Computed values

[r²SCAN+U+rVV10] Ga1 O8 Se2 V1 (P2_1/c, no. 14): shear modulus = 29 GPa, Young's modulus = 71 GPa
[r2SCAN meta-GGA] As2 Ca1 O8 Zr1 (I-4m2, no. 119): shear modulus = 66 GPa, Young's modulus = 173 GPa
[r2SCAN meta-GGA] Al1 As3 Ba3 (Cmce, no. 64): shear modulus = 20 GPa, Young's modulus = 50 GPa
[r2SCAN meta-GGA] Sr3SiO5 (I4/mcm): shear modulus = 57 GPa, Young's modulus = 142 GPa
[r²SCAN+rVV10] Ag1 Al5 S8 (F-43m, no. 216): shear modulus = 37 GPa, Young's modulus = 98 GPa
[r²SCAN+rVV10] Al3 Si1 (Pm-3m, no. 221): shear modulus = 22 GPa, Young's modulus = 60 GPa
[r²SCAN+U] PaVO5 (Pma2): shear modulus = 67 GPa, Young's modulus = 176 GPa
[r2SCAN meta-GGA] C4 Nb3 Zr1 (I4/mmm, no. 139): shear modulus = 206 GPa, Young's modulus = 499 GPa